monoclinic cesium tin germanide (Cs4SnGe8) [Cm] by r2SCAN → cell volume per atom 38.1 Å3/atom
CuPd2F6 [Pbca] by r2SCAN → cell volume per atom 12.0 Å3/atom
CsTi2BiTe [I4mm] by r2SCAN → cell volume per atom 33.0 Å3/atom
orthorhombic Al2N2O3ScY [Cmcm] by r2SCAN → cell volume per atom 10.2 Å3/atom
orthorhombic Ta-Mn-Al compound TaMnAl [Cmcm] by r2SCAN → cell volume per atom 15.0 Å3/atom
AgAl2SbSe2 [I-4m2] by r2SCAN+rVV10 → cell volume per atom 26.0 Å3/atom
rhombohedral AsCoFMn [R-3m] by r2SCAN+rVV10 → cell volume per atom 15.8 Å3/atom
tetragonal sodium gallium sulfide (NaGaS2) [I-42d] by r2SCANh → cell volume per atom 22.7 Å3/atom
monoclinic lithium copper oxide (Li4Cu5O10) [C2/m] by r2SCAN → cell volume per atom 9.6 Å3/atom
CaMg15Si8 [F-43m] by r2SCAN → cell volume per atom 21.8 Å3/atom
cubic Sc-Ni-Pt compound Sc2NiPt [Fm-3m] by r2SCAN → cell volume per atom 16.7 Å3/atom
monoclinic AlB3Mo2O9 [C2/c] by r2SCAN+U → cell volume per atom 9.4 Å3/atom
orthorhombic silver iridium tungsten oxide (Ag2IrWO6) [Cmmm] by r2SCAN → cell volume per atom 12.4 Å3/atom
cubic scandium vanadium nitride (ScVN2) [Fd-3m] by r2SCAN → cell volume per atom 10.0 Å3/atom
monoclinic thallium ruthenium oxide (TlRuO4) [P2/c] by HSE06 → cell volume per atom 12.3 Å3/atom
orthorhombic cobalt nickel boride (CoNi2B) [Pnma] by PBEsol → cell volume per atom 9.1 Å3/atom
tetragonal cesium cerium manganese chloride (CsCeMnCl7) [P42/mmc] by r2SCAN+U → cell volume per atom 29.5 Å3/atom
monoclinic AsIrS3 [P21] by r2SCAN+rVV10 → cell volume per atom 20.0 Å3/atom
rhombohedral barium cobalt platinum oxide (Ba2Co6Pt3O14) [R-3m] by r2SCAN+U → cell volume per atom 12.5 Å3/atom
triclinic O5SrTeTi [P-1] by r2SCAN → cell volume per atom 16.4 Å3/atom
monoclinic Fe3O3(OH)3·H2O [P21] by r2SCAN+U+rVV10 → cell volume per atom 7.8 Å3/atom
monoclinic lanthanum yttrium iridium oxide (LaYIrO5) [C2/m] by r2SCAN → cell volume per atom 14.7 Å3/atom
orthorhombic barium scandium indium nitride (Ba3ScInN4) [Pnna] by r2SCAN → cell volume per atom 20.3 Å3/atom
orthorhombic calcium vanadium oxide (CaV2O5) [Pmmn] by r2SCAN+U → cell volume per atom 12.5 Å3/atom